perovskite BaTiO$_{3}$:Sc,Ta (1 Sc_Ti + 1 Ta_Ti per 8 f.u.), lowest-energy config. found, stress = 0, SG Cm, pseudocubic a ≤ b ≤ c
functional: LDA
remark: the same calculation in r2SCAN+rVV10 missed its lab check; the cell is polar, so this may be a frozen ferroelectric's response
soft phonon frequency for polarization along a: 134 1/cm
polar soft-mode frequency ω$_{SM}$ along b: 134 1/cm
frequency of the soft mode polarized along c: 170 1/cm
a-axis soft-mode contribution normalized to the a-axis ionic dielectric constant: 0.27
proportion of the ionic dielectric response along b arising from the soft phonon: 0.27
soft-mode fraction of the ionic dielectric tensor component ε$_{ion}$,cc: 0.18

(Dy, Ta) co-doped anatase TiO$_{2}$ (1 Dy_Ti + 1 Ta_Ti in 8 f.u.), lowest-energy configuration found, zero stress, space group P1, axes of the ideal anatase cell with a ≤ b
functional: r²SCAN+rVV10
remark: this method missed its lab check; functionals disagree on whether it's polar; the cell is polar, so this may be a frozen ferroelectric's response
soft phonon frequency for polarization along a: 137 1/cm
polar soft-mode frequency ω$_{SM}$ along b: 127 1/cm
frequency of the soft mode polarized along c: 269 1/cm
a-axis soft-mode contribution normalized to the a-axis ionic dielectric constant: 0.20
proportion of the ionic dielectric response along b arising from the soft phonon: 0.22
soft-mode fraction of the ionic dielectric tensor component ε$_{ion}$,cc: 0.19

perovskite SrTiO3 with 6 La for Sr and 6 Al for Ti in 8 formula units, one quasi-random cell, stress-free, space group Ama2, pseudocubic axes a ≤ b ≤ c
functional: LDA
remark: the same calculation in r2SCAN+rVV10 missed its lab check; omits the quantum motion that keeps real SrTiO3 non-polar
soft phonon frequency for polarization along a: 168 1/cm
polar soft-mode frequency ω$_{SM}$ along b: 169 1/cm
frequency of the soft mode polarized along c: 169 1/cm
a-axis soft-mode contribution normalized to the a-axis ionic dielectric constant: 0.50
proportion of the ionic dielectric response along b arising from the soft phonon: 0.26
soft-mode fraction of the ionic dielectric tensor component ε$_{ion}$,cc: 0.26

Ruddlesden-Popper Sr$_{3}$Ti$_{2}$O$_{7}$ with 2 Sr replaced by Ca per 2 formula units, lowest arrangement found, stress-free, space group Cc, the ideal Ruddlesden-Popper cell's axes a ≤ b
functional: PBEsol
remark: the same calculation in r2SCAN+rVV10 missed its lab check; the cell is polar, so this may be a frozen ferroelectric's response
soft phonon frequency for polarization along a: 143 1/cm
polar soft-mode frequency ω$_{SM}$ along b: 143 1/cm
frequency of the soft mode polarized along c: 223 1/cm
a-axis soft-mode contribution normalized to the a-axis ionic dielectric constant: 0.11
proportion of the ionic dielectric response along b arising from the soft phonon: 0.11
soft-mode fraction of the ionic dielectric tensor component ε$_{ion}$,cc: 0.12

Sn-substituted perovskite BaTiO$_{3}$ (3 Sn on Ti sites per 8 formula units), Cm structure, one quasi-random supercell, no external stress, pseudo-cubic axes a, b, c from shortest to longest
functional: r²SCAN+rVV10
remark: this method missed its lab check
soft phonon frequency for polarization along a: 233 1/cm
polar soft-mode frequency ω$_{SM}$ along b: 254 1/cm
frequency of the soft mode polarized along c: 254 1/cm
a-axis soft-mode contribution normalized to the a-axis ionic dielectric constant: 0.12
proportion of the ionic dielectric response along b arising from the soft phonon: 0.29
soft-mode fraction of the ionic dielectric tensor component ε$_{ion}$,cc: 0.29

perovskite (SrTiO$_{3}$)_4 containing 1 Ti-site Sc and 1 O-site F, most stable configuration found, fully relaxed, P1 symmetry, pseudocubic a ≤ b ≤ c
functional: PBEsol
remark: the same calculation in r2SCAN+rVV10 missed its lab check; functionals disagree on how polar it is; the cell is polar, so this may be a frozen ferroelectric's response; omits the quantum motion that keeps real SrTiO3 non-polar
soft phonon frequency for polarization along a: 95 1/cm
polar soft-mode frequency ω$_{SM}$ along b: 103 1/cm
frequency of the soft mode polarized along c: 136 1/cm
a-axis soft-mode contribution normalized to the a-axis ionic dielectric constant: 0.46
proportion of the ionic dielectric response along b arising from the soft phonon: 0.23
soft-mode fraction of the ionic dielectric tensor component ε$_{ion}$,cc: 0.48

TiO$_{2}$:Al,P (rutile, 1 Al_Ti + 1 P_Ti in 8 f.u.), most stable of the configurations tested, unstressed P1 structure, axes as in ideal rutile with a ≤ b
functional: PBEsol
remark: the same calculation in r2SCAN+rVV10 missed its lab check; the cell is polar, so this may be a frozen ferroelectric's response; undoped rutile TiO2 comes out much too soft
soft phonon frequency for polarization along a: 99 1/cm
polar soft-mode frequency ω$_{SM}$ along b: 99 1/cm
frequency of the soft mode polarized along c: 147 1/cm
a-axis soft-mode contribution normalized to the a-axis ionic dielectric constant: 0.20
proportion of the ionic dielectric response along b arising from the soft phonon: 0.10
soft-mode fraction of the ionic dielectric tensor component ε$_{ion}$,cc: 0.25

rutile-type TiO$_{2}$ with 4 substitutional Ta and 1 vacancy, both on the Ti sublattice, per 16 formula units, most stable of the configurations tested, unstressed F$_{222}$ structure, axes as in ideal rutile with a ≤ b
functional: LDA
remark: the same calculation in r2SCAN+rVV10 missed its lab check; the rutile cell can't hold a distortion that may lower it; functionals disagree on whether it's polar; undoped rutile TiO2 comes out much too soft
soft phonon frequency for polarization along a: 44 1/cm
polar soft-mode frequency ω$_{SM}$ along b: 44 1/cm
frequency of the soft mode polarized along c: 71 1/cm
a-axis soft-mode contribution normalized to the a-axis ionic dielectric constant: 0.46
proportion of the ionic dielectric response along b arising from the soft phonon: 0.46
soft-mode fraction of the ionic dielectric tensor component ε$_{ion}$,cc: 0.18

a (111) superlattice of perovskite SrTiO3 and CaHfO3, 1 and 1 cation planes in turn, stress-free, space group Pc, pseudocubic axes a ≤ b ≤ c
functional: r²SCAN+rVV10
remark: this method missed its lab check; the cell is polar, so this may be a frozen ferroelectric's response; omits the quantum motion that keeps real SrTiO3 non-polar
soft phonon frequency for polarization along a: 147 1/cm
polar soft-mode frequency ω$_{SM}$ along b: 191 1/cm
frequency of the soft mode polarized along c: 191 1/cm
a-axis soft-mode contribution normalized to the a-axis ionic dielectric constant: 0.23
proportion of the ionic dielectric response along b arising from the soft phonon: 0.31
soft-mode fraction of the ionic dielectric tensor component ε$_{ion}$,cc: 0.31

anatase TiO2 with 1 Ga for Ti and 1 P for Ti in 8 formula units, lowest arrangement found, stress-free, space group P1, the ideal anatase cell's axes a ≤ b
functional: PBEsol
remark: the same calculation in r2SCAN+rVV10 missed its lab check; the cell is polar, so this may be a frozen ferroelectric's response
soft phonon frequency for polarization along a: 284 1/cm
polar soft-mode frequency ω$_{SM}$ along b: 117 1/cm
frequency of the soft mode polarized along c: 284 1/cm
a-axis soft-mode contribution normalized to the a-axis ionic dielectric constant: 0.15
proportion of the ionic dielectric response along b arising from the soft phonon: 0.13
soft-mode fraction of the ionic dielectric tensor component ε$_{ion}$,cc: 0.10

rutile TiO2 with 2 Ga for Ti and 1 O vacancy in 8 formula units, lowest arrangement found, (110) film clamped to the lattice of RuO2, space group P1, the ideal rutile cell's axes a ≤ b
functional: LDA
remark: the same calculation in r2SCAN+rVV10 missed its lab check; for one orientation of the dopants; the cell is polar, so this may be a frozen ferroelectric's response; r2SCAN+rVV10 missed a lab check of how strain shifts anatase's soft mode; undoped rutile TiO2 comes out much too soft
soft phonon frequency for polarization along a: 76 1/cm
polar soft-mode frequency ω$_{SM}$ along b: 85 1/cm
frequency of the soft mode polarized along c: 121 1/cm
a-axis soft-mode contribution normalized to the a-axis ionic dielectric constant: 0.17
proportion of the ionic dielectric response along b arising from the soft phonon: 0.36
soft-mode fraction of the ionic dielectric tensor component ε$_{ion}$,cc: 0.29

perovskite SrTiO3 with 4 Ba for Sr in 8 formula units, one quasi-random cell, (001) film at +2% biaxial strain, space group Ama2, pseudocubic axes a ≤ b
functional: PBEsol
remark: the same calculation in r2SCAN+rVV10 missed its lab check; for one orientation of the dopants; the cell is polar, so this may be a frozen ferroelectric's response; r2SCAN+rVV10 missed a lab check of how strain shifts anatase's soft mode; omits the quantum motion that keeps real SrTiO3 non-polar
soft phonon frequency for polarization along a: 135 1/cm
polar soft-mode frequency ω$_{SM}$ along b: 135 1/cm
frequency of the soft mode polarized along c: 138 1/cm
a-axis soft-mode contribution normalized to the a-axis ionic dielectric constant: 0.21
proportion of the ionic dielectric response along b arising from the soft phonon: 0.21
soft-mode fraction of the ionic dielectric tensor component ε$_{ion}$,cc: 0.41